Sc5P4Se in Immm by SevenNet-l3i5 (machine-learned potential) (remark: without LO-TO splitting) => highest zone-center phonon 285 cm-1